{"formula": "wurtzite aluminium nitride", "case": "Os replacing Al, net charge +1 e", "xc": "r²SCAN", "Q_Al (Bader, single atom at r = 4.7 Å from the defect centre) [e]": 2.40}
{"formula": "indium gallium zinc oxide", "sg": "P2/m", "case": "Fe replacing Ga, Ga and Zn ordered in rows, charge +1, spin 2, about Cs symmetry, nucleus: Fe with 5 O at 1.81 to 1.98 Å, part of the defect and with the most spin", "xc": "HSE06", "N↑ − N↓ in the atom's Voronoi cell [electrons]": 3.584, "s contribution to the site's PAW-sphere spin magnetisation [electrons]": 0.015, "l = 1 component of the spin population in the atom's PAW sphere [electrons]": 0.056, "Nd↑ − Nd↓ in the atom's PAW sphere [electrons]": 3.475}
{"formula": "gas-phase reaction Hf(NMe2)3(dmp) → Hf(NMe2)3 + dmp", "case": "dmp: 3-dimethylaminopropyl", "xc": "a collision-limit estimate on PBE0-D3(BJ)", "remark": "not checked against measurements", "log₁₀ of the upper-bound high-pressure-limit rate coefficient in s⁻¹ at 200 °C": -16.3, "log₁₀ of the upper-bound high-pressure-limit rate coefficient in s⁻¹ at 300 °C": -9.6, "log₁₀ of the upper-bound high-pressure-limit rate coefficient in s⁻¹ at 400 °C": -5.0}
{"formula": "Li4La3Ge4", "sg": "Immm", "case": "r2SCAN-optimized geometry with lattice parameters a < b < c", "xc": "r2SCAN + spin-orbit coupling", "specific Sharvin conductance, (001) plane [×10¹⁵ S/m²]": 0.171, "specific Sharvin conductance, (100) plane [×10¹⁵ S/m²]": 0.266, "specific Sharvin conductance, (010) plane [×10¹⁵ S/m²]": 0.131, "specific Sharvin conductance, (110) plane [×10¹⁵ S/m²]": 0.244, "specific Sharvin conductance, (101) plane [×10¹⁵ S/m²]": 0.263, "specific Sharvin conductance, (011) plane [×10¹⁵ S/m²]": 0.158}
{"formula": "amorphous SiO2 with a surface OH density of 4.1 nm⁻²", "case": "band of the C-C stretch of CH3 bonded to C (mixed with the wag of CH2 bonded to C and Si; one mode per cell) at the reacting site after the step O-H* + Si(nPr)(OMe)3 → O-Si(nPr)(OMe)2* + MeOH, cell area 1.5 nm²", "xc": "PBEsol", "remark": "not checked against measurements; one small patch, and a learned potential made the glass; the product may have lower forms", "IR band intensity per simulation cell (electric field along the surface normal) [km/mol]": 1.2}
{"formula": "Si(100)-(2×1)-H with singly H-terminated dimer atoms", "case": "reaction Si-H* + SiH2I2 → Si-SiH2I* + HI (ligand exchange on a hydrogen-ended surface), 1.18 nm² surface cell", "xc": "transition-state theory on ωB97M-V//r2SCAN+rVV10 with a CCSD(T) cluster correction", "remark": "not checked against measurements", "log10 r (r in s⁻¹ per free site), from the gas phase at 1 Torr and 100 °C": -16.3, "log10 r (r in s⁻¹ per free site), from the gas phase at 1 Torr and 200 °C": -12.7, "log10 r (r in s⁻¹ per free site), from the gas phase at 1 Torr and 300 °C": -10.3, "log10 r (r in s⁻¹ per free site), from the gas phase at 1 Torr and 400 °C": -8.5, "log10 of the rate constant in s⁻¹ from the adsorbed state at 100 °C": -9.8, "log10 of the rate constant in s⁻¹ from the adsorbed state at 200 °C": -5.0}
{"formula": "CuAu-ordered GaAlAs2", "sg": "P-4m2", "case": "Pt replacing Al, chemically ordered alloy", "xc": "DD-RSH-CAM", "remark": "spin-orbit coupling matters here, and is left out; less sure for a partly filled d or f shell", "ε(+/0) − Ev [eV]": 0.46, "Ec − ε(+/0) [eV]": 1.58, "ε(0/-) − Ev [eV]": 0.85, "Ec − ε(0/-) [eV]": 1.18, "ε(-/2-) − Ev [eV]": 1.61, "Ec − ε(-/2-) [eV]": 0.43}
{"formula": "Cu(111) (clean surface)", "case": "reaction Hf(OtBu)4 → Hf(OtBu)3* + OtBu* (Hf(OtBu)4 = tetrakis(tert-butoxo)hafnium) at a full inhibitor layer of ethanol (bound by EtOH → C2H5O* + ½ H2; 4.7 per nm²), less one molecule per cell,, 1.48 nm² supercell", "xc": "rev-vdW-DF2//r2SCAN+rVV10", "remark": "not checked against measurements; includes a rearrangement of the surface; the inhibitors move aside, over an unknown barrier", "TS energy relative to separated reactants [eV]": 0.86, "activation barrier from the adsorbed state [eV]": 1.64, "shift of the transition-state energy by the inhibitor, inhibited less uninhibited surface, each at its best site [eV]": 1.21}
{"formula": "hydroxylated α-Al2O3(0001), with 15.3 bridging OH per nm²", "case": "reaction O-H* + O-SiMe2(NMe2)* → (O)2SiMe2* + HNMe2 (later ligand exchange; following O-H* + SiMe2(NMe2)2 → O-SiMe2(NMe2)* + HNMe2; the grafted Si is bonded to one O of the surface), 1.37 nm² cell", "xc": "ωB97M-V//r2SCAN+rVV10", "remark": "r2SCAN+rVV10 missed its lab check on barriers", "energy barrier [eV]": 1.00, "reverse barrier from the adsorbed products [eV]": 0.96}
{"formula": "a-In-Zn-O (cation ratio In:Zn = 1:3)", "case": "O atom (bonded to 4 Zn; 2.60 Å from the defect) at an O vacancy holding one H (charge -1; as H on metal; the missing O was bonded to 1 In and 3 Zn; nearest metals Zn at 1.9 Å, Zn at 2.0 Å, Zn at 2.1 Å, In at 2.1 Å and Zn at 3.0 Å)", "xc": "LAK on r2SCAN geometries", "remark": "such values missed their lab check; a learned potential made the glass; it may ionize in a larger cell; metals trap two of the electrons, and in HSE06 such forms are almost never as stable as charge +1; the sign means little, as η is near 1", "¹⁷O NMR quadrupolar coupling parameter C_Q [MHz]": 1.77}
{"formula": "ZrO2:Sr,W (3.12 and 3.12 cat%, respectively) in the monoclinic P21/c phase", "case": "unstressed, disorder represented by a single Zr30SrWO64 quasirandom cell", "xc": "PBEsol", "remark": "not checked against measurements", "mean optical dielectric constant": 5.36}
{"formula": "gas-phase dissociative ionization e⁻ + BCl2(acac) → BCl2⁺ + acac + 2 e⁻", "case": "acac: acetylacetonato", "xc": "r2SCAN-D4//ωB97X-D3(BJ)", "remark": "not checked against measurements", "thermodynamic threshold (T = 0 K) [eV]": 12.97}
{"formula": "tetragonal (P42/nmc) HfO2:Mg with Mg at a cation-site fraction of 6.25% and compensating V_O at an O-site fraction of 3.12%", "case": "Hf30Mg2O62 SQS supercell, one configuration, matched to the polar phase's (111) plane at +2% biaxial strain, own lowest-energy orientation", "xc": "HSE06 on r2SCAN+rVV10 geometries", "remark": "not checked against measurements; the tetragonal cell is distorted, and is tetragonal only on average", "calculated energy band gap (counting any defect levels) [eV]": 5.84}
{"formula": "fluorinated β-Ga2O3(010) with 11.6 F/nm²", "case": "ligand transfer F* + BCl3 → Cl* + BFCl2, which hands Cl to a top Ga atom (originally bonded to 3 F and 2 O; already with 2 Cl in place of as many F), 1.37 nm² surface cell", "xc": "ωB97M-V//r2SCAN+rVV10", "remark": "not checked against measurements; the ligand ends on another atom; the surface is metastable, as it has a lower form", "reaction energy ΔE = E(separated products) − E(separated reactants) [eV]": -1.00}
{"formula": "the gas-phase dissociative electron attachment e⁻ + PtOCl → PtCl⁻ + O", "xc": "B2GP-PLYP-D3(BJ)//ωB97X-D3(BJ)", "remark": "not checked against measurements; a ground state's spin is unsure", "thermodynamic threshold (T = 0 K) [eV]": 1.50}
{"formula": "O vacancy near the amorphous HfO2/amorphous InGaZn4O7 interface", "case": "3-coordinated site (all Hf) in a-HfO2, 0.8 Å away from interface 2, EF at the top of the a-InGaZn4O7 valence band, μ set by molecular O2", "xc": "HISS", "remark": "one site in one model; the defect moves or rebonds away from this site; not converged with the cell's size; a lower structure may be missing; not checked against measurements", "formation energy for a defect charge of +2 [eV]": -3.05}
{"formula": "a-In-Ga-O (cation ratio In:Ga = 1:1)", "case": "O atom (bonded to 2 Ga; to 1 In and 2 Ga without the defect; 1.80 Å from the defect) at interstitial H (charge -1; as a hydroxyl; nearest metals Ga at 2.5 Å, In at 2.7 Å, Ga at 2.8 Å, In at 3.1 Å and Ga at 3.3 Å)", "xc": "HSE06 on r2SCAN geometries", "remark": "such values missed their lab check; a learned potential made the glass; it may ionize in a larger cell; metals trap two of the electrons, and in HSE06 such forms are almost never as stable as charge +1; includes a lasting rearrangement of the glass", "¹⁷O NMR quadrupolar coupling parameter C_Q [MHz]": 4.61}
{"formula": "5-layer stack of BN in Ab Ca Bc Ca Ac stacking", "case": "site letters run upward through the stack, cations lowercase and anions uppercase", "xc": "rev-vdW-DF2", "remark": "not checked against measurements", "vdW gap d_vdW between layers 1 and 2 from the bottom (atomic plane to atomic plane) [Å]": 3.272, "vdW gap d_vdW between layers 2 and 3 from the bottom (atomic plane to atomic plane) [Å]": 3.258, "vdW gap d_vdW between layers 3 and 4 from the bottom (atomic plane to atomic plane) [Å]": 3.259, "vdW gap d_vdW between layers 4 and 5 from the bottom (atomic plane to atomic plane) [Å]": 3.289}
{"formula": "argutite (germanium oxide)", "case": "Ga replacing Ge, defects of charge -1 at 1×10²⁰ cm⁻³, no scattering by free electrons or holes, mean over crystal directions", "xc": "r2SCAN + T-matrix and Boltzmann transport", "remark": "this method missed its lab check on dopants that give free carriers; the defect's scattering is probably a little low", "phonon heat conductivity at a temperature of 200 K [W/(m K)]": 90.1, "phonon heat conductivity at a temperature of 400 K [W/(m K)]": 36.0, "phonon heat conductivity at a temperature of 600 K [W/(m K)]": 22.6}
{"formula": "adsorbate-free Co(0001) surface", "case": "ordered monolayer of the thiol C11H24S (R-SH → RS* + ½ H2, R = undecyl), surface density 3.81 molecules per nm², 1 in each cell", "xc": "rev-vdW-DF2", "remark": "this kind of calculation missed its lab check; such changes were mostly too negative", "ΔΦ [eV]": -1.75}
{"formula": "free-standing cubic (P-43m) ZrO2(111) slab with 5 cation layers", "case": "at -1.5% biaxial strain, bare, held to its symmetry", "xc": "r2SCAN+rVV10", "remark": "not checked against measurements", "bulk stress σxx at the same strain (x along the 7.11 Å in-plane cell edge, tension positive) [GPa]": -4.06, "σ22 for bulk material strained to match the film (axis 2 in-plane and perpendicular to the 7.11 Å cell edge, tension positive) [GPa]": -4.07, "in-plane shear stress along the 7.11 Å cell axis (absolute value, bulk reference at the same strain) [GPa]": 0.01}
{"formula": "cobalt disilicide", "sg": "Fm-3m", "case": "Sn replacing Si", "xc": "optB86b-vdW on r2SCAN geometries", "remark": "not checked against measurements", "defect formation energy of dissolved Sn, chemical potentials fixed by bulk Sn and bulk Si [eV]": 1.65}
{"formula": "interstitial O2 in an amorphous In–Ga–Zn oxide with atomic ratio In:Ga:Zn = 3:1:2", "case": "cavity-adjacent position occupied in the 0 charge state by spin-triplet O2, both O atoms uncoordinated by metal", "xc": "r²SCAN", "remark": "a learned potential made the glass; not checked against measurements, and a related check on crystals missed; one site in one model", "Ec − ε(0/-) [eV]": -0.08}
{"formula": "reaction Ru(Me-amd)2(CO)2(g) + 7/2 CH3OH(g) → Ru(s) + 11/2 CO(g) + 2 N2(g) + 8 CH4(g)", "case": "Me-amd: N,N'-dimethylacetamidinate", "xc": "CCSD(T) with measured sublimation enthalpies", "ΔrH(298 K) [eV]": -2.52}